Computed values

α-cristobalite SiO2(101) slab with single (Q3) silanols at a coverage of 4.9 nm⁻², Ti atom (in C9H17N2O3Ti; bonded to 2 N and C, and to O of the surface) of the adsorbed product of the step O-Ti(C5H5)(NMe2)2* + O3 → O-Ti(NMe2)2(C5H5O3)* (earlier: TiCp(NMe2)3 binds at O-H and loses NMe2 as HNMe2), coverage 0.61 per nm² | r2SCAN on r2SCAN+rVV10 geometries (remark: the product may have lower forms) | Bader charge of Ti (ground state): 2.02 e | Bader charge of Ti (with the core hole, counting its charge): 1.74 e | adsorbate's gain of Bader electrons with the core hole (which overstates the charge transfer): 0.25
polar orthorhombic HfO2 in Pca21, complex formed by Si at the Hf position and an interstitial H atom, charge 0, spin 1/2, about C1 symmetry, nucleus: Si with 3 O at 1.64 to 1.66 Å and 1 H at 1.88 Å, part of the defect and with the most spin | DD-PBE0 on HSE06 geometries (remark: this charge is never the stable one; the electron may be partly the host's own; the isotropic part lacks core polarization) | isotropic ²⁹Si hyperfine coupling a: -1111 MHz | axial ²⁹Si hyperfine coupling b (A∥ = a + 2b): -56.2 MHz